Simulation summary

Crystal; Space group; Functional; Bader partial charge averaged over Ti sites [e]; Bader partial charge averaged over Co sites [e]; Bader partial charge averaged over Ni sites [e]
Ti3Co2Ni; P4/mmm; r2SCAN meta-GGA; 1.32; -1.30; -1.36